First-principles data

Task: estimate the r2SCAN result for La6Mg23Ru (Fm-3m).
Answer: lanthanum 5d density of states at the Fermi energy per eV per lanthanum atom 1.46, lanthanum 4f density of states at the Fermi energy per eV per lanthanum atom 0.11 and ruthenium 4d density of states at the Fermi energy per eV per ruthenium atom 0.30

Task: estimate the r2SCAN result for AuPdRh2Mg4 (R-3m, #166).
Answer: average net Bader charge per Mg atom 1.59 e, average net Bader charge per Rh atom -1.54 e, average net Bader charge per Pd atom -1.58 e and average net Bader charge per Au atom -1.72 e

Q: What does r2SCAN give for Pb3TiO5 (P21)?
A: The n-type DOS effective mass is 1.8 m0, the effective DOS N_c (T = 300 K) is 5.9e+19 per cm³, the CB1–CB2 separation is 0.23 eV, the hole mass is 1.7 m0, the density of states effective mass of holes is 1.6 m0 and the effective DOS N_v (T = 300 K) is 5e+19 per cm³.

Q: What does r2SCAN+U give for Cu2LuLiF8 (I422, #97)?
A: The E_above_hull is 31 meV atom⁻¹ and the density ρ is 5.60 g cm⁻³.